Calculated properties

We ran WC on Cr1 Nb1 O3 (space group #148) and found that its electronic density of states near the Fermi level (within about 0.2 eV) is 0.445 states/eV per atom, its degree of spin polarisation around EF is 13.08 % and its maximum spin magnetic moment on a single atom is 2.103 μB.

We ran LDA (VWN) on As1 Hf1 Sb1 Ti1 (space group #186) and found that its electronic density of states near the Fermi level (within about 0.2 eV) is 0.708 states/eV per atom.

When Cu1 Hf1 Sn4 Zn1 Zr1 (space group #25) is calculated with PBEsol, the electronic density of states near the Fermi level (within about 0.2 eV) is 0.220 states/eV per atom.

We ran PBEsol on N2 S1 Sb1 Zr4 (space group #187) and found that its electronic density of states near the Fermi level (within about 0.2 eV) is 0.398 states/eV per atom, its polycrystalline shear modulus in the Voigt-Reuss-Hill approximation is 88.68 GPa, its isotropic Young's modulus in the Voigt–Reuss–Hill (VRH) scheme is 227.1 GPa, its elastic stiffness coefficient c11 is 254.6 GPa, its elastic stiffness coefficient c12 is 112.7 GPa and its elastic stiffness coefficient c13 is 133.9 GPa.

When AgCuCd4 (space group C2/m) is calculated with mBEEF, the electronic density of states near the Fermi level (within about 0.2 eV) is 0.204 states/eV per atom.

We ran LDA on As2 Ba1 Sb1 (space group #12) (under +2.25% shear between [010] and [100]) and found that its electronic density of states near the Fermi level (within about 0.2 eV) is 0.112 states/eV per atom.

We ran PBEsol on Zr6PdBi2 (space group P-62m) and found that its electronic density of states near the Fermi level (within about 0.2 eV) is 0.698 states/eV per atom, its polycrystalline shear modulus in the Voigt-Reuss-Hill approximation is 58.47 GPa, its isotropic Young's modulus in the Voigt–Reuss–Hill (VRH) scheme is 150.3 GPa, its elastic stiffness coefficient c11 is 194.2 GPa, its elastic stiffness coefficient c12 is 87.89 GPa and its elastic stiffness coefficient c13 is 81.38 GPa.

When Nb1 V5 (space group #65) (biaxially strained by -0.5% in the (001) plane) is calculated with HSE06, the electronic density of states near the Fermi level (within about 0.2 eV) is 1.173 states/eV per atom, the ΔE vs. the undeformed cell is 0.589 meV per atom and the half-trace of the in-plane stress tensor (compression negative) is -1.318 GPa.

We ran MVS on TaIrCo4 (space group F-43m) and found that its electronic density of states near the Fermi level (within about 0.2 eV) is 1.081 states/eV per atom, its degree of spin polarisation around EF is -65.36 % and its maximum spin magnetic moment on a single atom is 1.830 μB.

We ran PBEsol on C4 Hf1 Nb1 Ta1 W1 (space group #8) and found that its electronic density of states near the Fermi level (within about 0.2 eV) is 0.307 states/eV per atom.

When Bi2 Hf6 P1 (space group #189) (keeping the Ti6Bi2P lattice) is calculated with LDA, the electronic density of states near the Fermi level (within about 0.2 eV) is 0.672 states/eV per atom.

When In1 Nb3 Ru4 (space group #166) (biaxially strained by -1.5% in the (0001) plane) is calculated with LDA, the electronic density of states near the Fermi level (within about 0.2 eV) is 1.031 states/eV per atom.